Simulation summary

We ran HSE06 on r²SCAN+rVV10 geometries on AlN, layered hexagonal, buckling suppressed by constraint, cation-site dopants Ga (12.5%) and Lu (12.5%) (σ = 0, single SQS configuration, Al36Ga6Lu6N48) (remark: not checked against measurements) and found that its E_VBM − E_VBM(wurtzite), aligned at the anions is 1.13 eV and its conduction-band offset relative to the wurtzite phase, aligned at the anions is 0.16 eV. We ran HSE06 on r²SCAN+rVV10 geometries on layered hexagonal (held flat) GaN with Ca on 16.7% of the cation sites and Sn on 16.7% of the cation sites (stress-free, one quasi-random Ga32Ca8Sn8N48 cell) (remark: not checked against measurements) and found that its E_VBM − E_VBM(wurtzite), aligned at the anions is 0.07 eV and its conduction-band offset relative to the wurtzite phase, aligned at the anions is 0.06 eV. We ran HSE06 on r²SCAN+rVV10 geometries on Al0.75Sc0.25N, layered hexagonal, buckling suppressed by constraint, cation-site dopants Zn (2.08%) and Zr (2.08%) (σ = 0, single SQS configuration, Al34Sc12ZrZnN48) (remark: not checked against measurements) and found that its E_VBM − E_VBM(wurtzite), aligned at the anions is 1.03 eV and its conduction-band offset relative to the wurtzite phase, aligned at the anions is -0.44 eV. We ran HSE06 on r²SCAN+rVV10 geometries on a rocksalt (RS) AlN supercell with 12.5 substitutional Ca atoms per 100 cation sites and 4.17 compensating vacancies per 100 N sites (σ = 0, single SQS configuration, Al42Ca6N46) (remark: not checked against measurements) and found that its E_VBM − E_VBM(wurtzite), aligned at the anions is 0.31 eV and its conduction-band offset relative to the wurtzite phase, aligned at the anions is 1.35 eV. We ran HSE06 on r²SCAN+rVV10 geometries on Mg-Ge codoped zincblende GaN with 12.5% and 12.5% of the cations replaced, respectively (σ = 0, single SQS configuration, Ga36Mg6Ge6N48) (remark: not checked against measurements) and found that its E_VBM − E_VBM(wurtzite), aligned at the anions is -0.25 eV and its conduction-band offset relative to the wurtzite phase, aligned at the anions is -0.03 eV. We ran HSE06 on r²SCAN+rVV10 geometries on Na-In codoped zincblende ZnO with 4.17% and 4.17% of the cations replaced, respectively (σ = 0, single SQS configuration, Zn44Na2In2O48) (remark: not checked against measurements) and found that its E_VBM − E_VBM(wurtzite), aligned at the anions is 0.37 eV and its conduction-band offset relative to the wurtzite phase, aligned at the anions is -0.18 eV. We ran HSE06 on r²SCAN+rVV10 geometries on planar-constrained hexagonal h-ZnO doped with Si on 2.08% of cation sites and charge-balanced by 2.08% cation vacancies (σ = 0, single SQS configuration, Zn46SiO48) (remark: not checked against measurements) and found that its E_VBM − E_VBM(wurtzite), aligned at the anions is 0.00 eV and its conduction-band offset relative to the wurtzite phase, aligned at the anions is 0.03 eV. When AlN, layered hexagonal, buckling suppressed by constraint, cation-site dopants Mg (25%) and Sn (25%) (σ = 0, single SQS configuration, Al24Mg12Sn12N48) is calculated with HSE06 on r²SCAN+rVV10 geometries (remark: not checked against measurements), the E_VBM − E_VBM(wurtzite), aligned at the anions is 0.43 eV and the conduction-band offset relative to the wurtzite phase, aligned at the anions is 0.28 eV. We ran HSE06 on r²SCAN+rVV10 geometries on planar-constrained hexagonal h-Zn0.67Mg0.33O doped with Sc on 8.33% of cation sites and charge-balanced by 4.17% cation vacancies (σ = 0, single SQS configuration, Zn26Mg16Sc4O48) (remark: not checked against measurements) and found that its E_VBM − E_VBM(wurtzite), aligned at the anions is -0.07 eV and its conduction-band offset relative to the wurtzite phase, aligned at the anions is 0.08 eV. When layered hexagonal (held flat) AlN with Mg on 25% of the cation sites and W on 8.33% of the cation sites (stress-free, one quasi-random Al32Mg12W4N48 cell) is calculated with HSE06 on r²SCAN+rVV10 geometries (remark: not checked against measurements), the E_VBM − E_VBM(wurtzite), aligned at the anions is 0.25 eV and the conduction-band offset relative to the wurtzite phase, aligned at the anions is -0.64 eV. We ran HSE06 on r²SCAN+rVV10 geometries on AlN, layered hexagonal, buckling suppressed by constraint, cation-site dopants Be (8.33%) and Sn (8.33%) (σ = 0, single SQS configuration, Al40Be4Sn4N48) (remark: not checked against measurements) and found that its E_VBM − E_VBM(wurtzite), aligned at the anions is 1.11 eV and its conduction-band offset relative to the wurtzite phase, aligned at the anions is 0.58 eV. When a rocksalt (RS) AlN supercell with 6.25 substitutional Mg atoms per 100 cation sites and 2.08 compensating vacancies per 100 N sites (σ = 0, single SQS configuration, Al45Mg3N47) is calculated with HSE06 on r²SCAN+rVV10 geometries (remark: not checked against measurements), the E_VBM − E_VBM(wurtzite), aligned at the anions is 0.63 eV and the conduction-band offset relative to the wurtzite phase, aligned at the anions is 0.05 eV.